Calculated properties

PBE+SOC predicts that trigonal PbSi$_2$GeSn$_2$ (#156) (remark: doubtful: it includes the strain energy of another functional's geometry) has a mixing energy relative to Si$_3$GeSn$_2$ and Pb$_3$GeSn$_2$ in the P3m1 structure of 64.46 meV per atom.